DFT results

Ti2GeO6 (space group Ibam) / r2SCAN / electrons per atom (filled shells, O 2p) 4.9 / band centre from the valence band top (filled shells, O 2p) -1.72 eV
monoclinic CsRbSiTeS₂ (space group C2/m) / r2SCAN+rVV10 / electrons per atom (filled shells, Cs 5p) 6.0 / band centre from the valence band top (filled shells, Cs 5p) -8.25 eV / electrons per atom (filled shells, Rb 4p) 6.0 / band centre from the valence band top (filled shells, Rb 4p) -10.79 eV / electrons per atom (filled shells, Si 3p) 2.3 / electrons per atom (filled shells, Te 5s) 1.8
monoclinic Al₂O₃ (space group P2/c) / r2SCAN / electrons per atom (filled shells, Al 3p) 0.7 / band centre from the valence band top (filled shells, Al 3p) -4.48 eV / electrons per atom (filled shells, O 2p) 5.2 / band centre from the valence band top (filled shells, O 2p) -3.37 eV
tetragonal ZrTiRu (space group P4/nmm) / r2SCAN / electrons per atom (filled shells, Zr 4d) 3.1 / band centre from the Fermi level (filled shells, Zr 4d) -1.78 eV / electrons per atom (filled shells, Ti 3d) 2.8 / band centre from the Fermi level (filled shells, Ti 3d) -1.62 eV / electrons per atom (filled shells, Ru 4d) 7.4 / band centre from the Fermi level (filled shells, Ru 4d) -2.65 eV
orthorhombic BaGdAgSe₂S (space group Cmcm) / r2SCAN+rVV10 / electrons per atom (filled shells, Ag 4d) 9.8 / band centre from the valence band top (filled shells, Ag 4d) -3.88 eV / electrons per atom (filled shells, Ba 5p) 6.0 / band centre from the valence band top (filled shells, Ba 5p) -12.66 eV / electrons per atom (filled shells, Gd 5d) 1.9 / electrons per atom (filled shells, Gd 4f) 7.1
CeIr2Sn2 (space group P4/nmm) / r2SCAN / electrons per atom (filled shells, Sn 5s) 1.3 / band centre from the Fermi level (filled shells, Sn 5s) -8.13 eV / electrons per atom (filled shells, Sn 5p) 2.6 / band centre from the Fermi level (filled shells, Sn 5p) -3.54 eV
tetragonal Sr₂AgZn₄Ga₃ (space group P4̄m2) / r2SCAN / electrons per atom (filled shells, Ga 4p) 3.3 / band centre from the Fermi level (filled shells, Ga 4p) -2.24 eV
orthorhombic AgHgCl (space group Pmn2₁) / r2SCAN+rVV10 / electrons per atom (filled shells, Ag 4d) 9.9 / band centre from the valence band top (filled shells, Ag 4d) -3.92 eV / electrons per atom (filled shells, Hg 5d) 10 / band centre from the valence band top (filled shells, Hg 5d) -6.83 eV / electrons per atom (filled shells, Cl 3p) 5.6 / band centre from the valence band top (filled shells, Cl 3p) -3.62 eV
monoclinic HfTi₅C₆ (space group C2/m) / r2SCAN / electrons per atom (filled shells, Hf 5d) 2.9 / electrons per atom (filled shells, Ti 3d) 2.7 / electrons per atom (filled shells, C 2p) 3.3 / band centre from the Fermi level (filled shells, C 2p) -3.00 eV
MgZrPtGa (space group F-43m) / r2SCAN / electrons per atom (filled shells, Ga 4p) 2.7 / band centre from the Fermi level (filled shells, Ga 4p) -3.31 eV
rhombohedral ordered LiHg₀.₅Zn₀.₅F₃ (space group R3) / r2SCAN / electrons per atom (filled shells, Hg 5d) 9.9 / band centre from the valence band top (filled shells, Hg 5d) -3.56 eV / electrons per atom (filled shells, Zn 3d) 10 / band centre from the valence band top (filled shells, Zn 3d) -2.71 eV / electrons per atom (filled shells, F 2p) 5.8 / band centre from the valence band top (filled shells, F 2p) -2.21 eV
trigonal Cs₃Rb₂PuF₉ (space group P3̄m1) / r2SCAN+U / electrons per atom (filled shells, Cs 5p) 5.9 / band centre from the valence band top (filled shells, Cs 5p) -6.08 eV / electrons per atom (filled shells, Rb 4p) 6.0 / band centre from the valence band top (filled shells, Rb 4p) -7.67 eV / electrons per atom (filled shells, Pu 6d) 1.2 / band centre from the valence band top (filled shells, Pu 6d) -3.69 eV
rhombohedral LaPd₄CuSn₂ (space group R3̄m) / r2SCAN / electrons per atom (filled shells, La 5d) 2.0 / band centre from the Fermi level (filled shells, La 5d) -2.07 eV / electrons per atom (filled shells, La 4f) 0.2 / band centre from the Fermi level (filled shells, La 4f) -1.85 eV / electrons per atom (filled shells, Pd 4d) 9.4 / band centre from the Fermi level (filled shells, Pd 4d) -3.31 eV
Ba2CuAu3Sn4 (space group P-4m2) / r2SCAN / electrons per atom (filled shells, Sn 5s) 1.6 / band centre from the Fermi level (filled shells, Sn 5s) -7.23 eV / electrons per atom (filled shells, Sn 5p) 3.2 / band centre from the Fermi level (filled shells, Sn 5p) -2.72 eV
triclinic C₁₆H₁₀Br₂O₃ (space group P1̄) / r2SCAN+rVV10 / electrons per atom (filled shells, C 2p) 2.7 / band centre from the valence band top (filled shells, C 2p) -4.78 eV / electrons per atom (filled shells, H 1s) 0.7 / band centre from the valence band top (filled shells, H 1s) -5.62 eV / electrons per atom (filled shells, O 2p) 4.4 / band centre from the valence band top (filled shells, O 2p) -3.94 eV
tetragonal ScRhIn₄Ga (space group P4/mmm) / r2SCAN / electrons per atom (filled shells, In 5p) 2.0 / band centre from the Fermi level (filled shells, In 5p) -3.66 eV / electrons per atom (filled shells, Ga 4s) 1.1 / band centre from the Fermi level (filled shells, Ga 4s) -6.35 eV / electrons per atom (filled shells, Ga 4p) 2.2 / band centre from the Fermi level (filled shells, Ga 4p) -3.38 eV
NiAuZn4 (space group C2/m) / r2SCAN / electrons per atom (filled shells, Ni 3d) 9.1 / band centre from the Fermi level (filled shells, Ni 3d) -1.68 eV / electrons per atom (filled shells, Au 5d) 9.8 / band centre from the Fermi level (filled shells, Au 5d) -5.46 eV / electrons per atom (filled shells, Zn 3d) 10 / band centre from the Fermi level (filled shells, Zn 3d) -7.84 eV
Zr3Rh4Sn (space group Pm) / r2SCAN / electrons per atom (filled shells, Zr 4d) 2.9 / band centre from the Fermi level (filled shells, Zr 4d) -2.64 eV / electrons per atom (filled shells, Rh 4d) 8.4 / band centre from the Fermi level (filled shells, Rh 4d) -2.82 eV / electrons per atom (filled shells, Sn 5s) 1.3 / band centre from the Fermi level (filled shells, Sn 5s) -8.38 eV
tetragonal Ba₂LaRh (space group P4/nmm) / r2SCAN / electrons per atom (filled shells, Rh 4d) 8.6 / band centre from the Fermi level (filled shells, Rh 4d) -2.22 eV
monoclinic Mn₆OF₁₁ (space group C2) / r2SCAN+U / electrons per atom (filled shells, Mn 3d) 5.1 / band centre from the valence band top (filled shells, Mn 3d) -2.83 eV / electrons per atom (filled shells, O 2p) 5.1 / band centre from the valence band top (filled shells, O 2p) -3.30 eV / electrons per atom (filled shells, F 2p) 5.7 / band centre from the valence band top (filled shells, F 2p) -5.37 eV
FeAl2S4 (space group I-4) / r2SCAN / electrons per atom (filled shells, Fe 3d) 6.3 / band centre from the valence band top (filled shells, Fe 3d) -3.13 eV / electrons per atom (filled shells, Al 3p) 1.6 / electrons per atom (filled shells, S 3p) 4.8 / band centre from the valence band top (filled shells, S 3p) -3.61 eV
orthorhombic TiV₂Mo₃B₄ (space group Amm2) / r2SCAN / electrons per atom (filled shells, B 2p) 2.6 / band centre from the Fermi level (filled shells, B 2p) -4.19 eV
rhombohedral Ba₆PdPt₂Au (space group R3) / r2SCAN / electrons per atom (filled shells, Ba 5p) 6.0 / band centre from the Fermi level (filled shells, Ba 5p) -14.08 eV / electrons per atom (filled shells, Pd 4d) 9.7 / band centre from the Fermi level (filled shells, Pd 4d) -2.68 eV / electrons per atom (filled shells, Pt 5d) 9.5 / band centre from the Fermi level (filled shells, Pt 5d) -2.74 eV
tetragonal Ti₂CO (space group I4₁/amd) / r2SCAN / electrons per atom (filled shells, Ti 3d) 2.6 / band centre from the Fermi level (filled shells, Ti 3d) -3.69 eV / electrons per atom (filled shells, C 2p) 3.4 / band centre from the Fermi level (filled shells, C 2p) -4.12 eV / electrons per atom (filled shells, O 2p) 5.0 / band centre from the Fermi level (filled shells, O 2p) -7.18 eV
Fr3IBr2 (space group P-3m1) / r2SCAN+rVV10 / electrons per atom (filled shells, I 5p) 5.7 / band centre from the valence band top (filled shells, I 5p) -0.18 eV / electrons per atom (filled shells, Br 4p) 5.8 / band centre from the valence band top (filled shells, Br 4p) -0.73 eV
monoclinic Ag₅Zn₂Ga₅ (space group C2/m) / r2SCAN / electrons per atom (filled shells, Ag 4d) 9.8 / band centre from the Fermi level (filled shells, Ag 4d) -5.28 eV / electrons per atom (filled shells, Zn 3d) 10 / band centre from the Fermi level (filled shells, Zn 3d) -7.69 eV / electrons per atom (filled shells, Ga 4s) 1.4 / band centre from the Fermi level (filled shells, Ga 4s) -6.18 eV
cubic Sc₃Ni₆In₂ (space group Im3̄m) / r2SCAN / electrons per atom (filled shells, In 5p) 2.7 / band centre from the Fermi level (filled shells, In 5p) -3.24 eV
monoclinic CaLaY₂S₄ (space group P2/m) / r2SCAN / electrons per atom (filled shells, La 5d) 2.3 / electrons per atom (filled shells, La 4f) 0.2 / band centre from the Fermi level (filled shells, La 4f) -2.67 eV / electrons per atom (filled shells, Y 4d) 2.1 / electrons per atom (filled shells, S 3p) 4.8 / band centre from the Fermi level (filled shells, S 3p) -5.12 eV
monoclinic C₁₀H₈N₂S₂ (space group P2₁/c) / r2SCAN+rVV10 / electrons per atom (filled shells, C 2p) 2.7 / band centre from the valence band top (filled shells, C 2p) -5.28 eV / electrons per atom (filled shells, H 1s) 0.6 / band centre from the valence band top (filled shells, H 1s) -5.57 eV / electrons per atom (filled shells, N 2p) 3.6 / band centre from the valence band top (filled shells, N 2p) -3.90 eV
orthorhombic Ba₅Rh₂Au₂ (space group Cmce) / r2SCAN / electrons per atom (filled shells, Ba 5p) 6.0 / band centre from the Fermi level (filled shells, Ba 5p) -13.91 eV / electrons per atom (filled shells, Rh 4d) 9.0 / band centre from the Fermi level (filled shells, Rh 4d) -1.46 eV / electrons per atom (filled shells, Au 5d) 9.9 / band centre from the Fermi level (filled shells, Au 5d) -4.63 eV
tetragonal Mg₂AgBi (space group P4/mmm) / r2SCAN / electrons per atom (filled shells, Ag 4d) 9.9 / band centre from the Fermi level (filled shells, Ag 4d) -5.47 eV / electrons per atom (filled shells, Bi 6s) 2.0 / band centre from the Fermi level (filled shells, Bi 6s) -11.24 eV / electrons per atom (filled shells, Bi 6p) 4.0 / band centre from the Fermi level (filled shells, Bi 6p) -3.18 eV
LaScNpO6 (space group P-31c) / r2SCAN+U / electrons per atom (filled shells, Np 6d) 1.6 / band centre from the valence band top (filled shells, Np 6d) -3.29 eV / electrons per atom (filled shells, Np 5f) 3.5 / band centre from the valence band top (filled shells, Np 5f) -1.42 eV / electrons per atom (filled shells, O 2p) 4.7 / band centre from the valence band top (filled shells, O 2p) -2.11 eV